compound & symmetry & case & functional & remark & result \\
\hline
Li$_{2}$SOH$_{2}$ & P1 & P1 order with 58% unlike pairs & PBEsol & - & formation energy -1.16 eV atom⁻¹ \\
CrIBr$_{2}$ & C2 & no spin & optB88-vdW+U & doubtful: it includes the strain energy of another functional's geometry & ΔE vs. ferromagnetic start 3296 meV per Cr atom \\
Cu$_{7}$Nb & Fm$\bar{3}$m & - & MACE-MPA-0 (machine-learned potential) & - & wavenumber of the lowest-lying optical phonon at the Brillouin zone centre (negative if imaginary) 51.60 1/cm \\
Al$_{2}$Zr & P6$_{2}$22 & on the lattice of ZrSi2 & r2SCAN & - & mean nearest-neighbour (NN) spacing 2.704 Å; mean bond length between the Al site and its 14 nearest neighbours 2.987 Å \\